DFT results

crystal; symmetry; case; theory; remark; result
Ti3 W2; R3̄m, rhombohedral; -; DFT-r2SCAN; without LO-TO splitting; highest zone-center phonon 253 cm-1
Pd1 Pt2 Sc2 Zr1; C2/c, monoclinic; -1% (001) biaxial strain; DFT-PBEsol; -; lowest optical phonon at the zone centre (negative if imaginary) -58.09 cm⁻¹
In1 O3 P1; Cmc2₁, orthorhombic; -; DFT-HSE06; -; calculated band gap 4.05 eV
Ir1 Mn5; C2/m, monoclinic; -; vdW-DF-cx; not the ground state; magnetic moment 0.18 μB/atom
Al1 Y3 Zn2; P4/mmm, tetragonal; -; DFT-HSE06; -; "density of states within about 0.2 eV of the Fermi level 0.542 states/eV per atom; shear modulus (Hill average) 41.92 GPa; Young's modulus (Hill average) 102.9 GPa; elastic constant C11 95.61 GPa; elastic constant C12 43.41 GPa; elastic constant C13 49.18 GPa"
LiSe2; P21/c; -; DFT-HSE06; -; lowest optical phonon at the zone centre (negative if imaginary) -83.15 cm⁻¹
B2 ruthenium monosilicide; -; shear strain of +3.38% between the [110] and [001] directions; DFT-r2SCAN; -; lowest optical phonon at the zone centre (negative if imaginary) 196.0 cm⁻¹
Mo5 Ta1; P1̄, triclinic; -; PBEsol+DMFT; -; calculated band gap 0.00 eV